With HSE06, we obtain for Hf2NiAsP (P63/mmc) a calculated energy gap of 0.00 eV.
With r2SCAN, we obtain for Va_Pd⁰ (site 2 of 3) in La₂Pd₄Sb₃As (P4̄m2) (30-atom cell) a mean radial shift ⟨Δr⟩ of the defect's first neighbours (negative if inward) of -0.071 Å and a maximum displacement of a host atom from its unrelaxed position of 0.071 Å.
Calculations on Mn₄FeNi₁₅ (P4/mmm) with EV93 yield an electronic density of states near the Fermi level (within about 0.4 eV) of 0.848 states/eV per atom, a spin polarization near E_F of -8.44 % and a largest local spin magnetic moment μ_spin of 3.322 μ_B.
With HSE06, we obtain for a (110) surface slab of TiTe₄ (about 14 Å thick, with Se for the outermost Te) a vacuum work function of 4.65 eV.
With HSE12s, we obtain for a (100)-oriented In₂Ga₂AlSb₅ surface (I4̄m2) (4.4 Å film) a calculated energy gap of 1.41 eV.
Calculations on Hf2CSe (P63/mmc) with r2SCAN-L yield an electronic density of states near the Fermi level (within about 0.2 eV) of 0.177 states/eV per atom.
Calculations on RbSc5Te4Se4 (Cm) with PET-OMat-S (machine-learned potential) yield a V/N of 29.4 Å^3/atom.
Calculations on the (11-20) surface of Sc2ZrO (P63/mmc) (4.7 Å film) with r2SCAN yield a vacuum work function of 3.15 eV.
With PBEsol, we obtain for a nanosheet of HfSHBr (remark: doubtful) an IP of 6.60 eV.
With PBEsol, we obtain for a (100)-oriented KAg₂VO₄ surface (I4̄2m) (5.8 Å film) an electron affinity (EA) of 4.19 eV.
With optB86b-vdW, we obtain for Sb_Ta (site 1 of 2) in Ta₂WMoS₈ (P3m1) (1 in 6) (remark: doubtful: it includes the strain energy of another functional's geometry) a substitution energy of 4.84 eV.
Calculations on Pb_Cu in Ba₂Cu₂SSe₂ (C2/m) (1 in 8) with PET-OMat-S (machine-learned potential) yield a substitution energy of 0.70 eV.